DFT results

technetium silicide Tc5Si [C2/m, no. 12], (201) surface / r²SCAN / E_surf 2.58 J/m2
Sc4Os7Ge6 [Im-3m], (321) surface / r²SCAN / E_surf 1.92 J/m2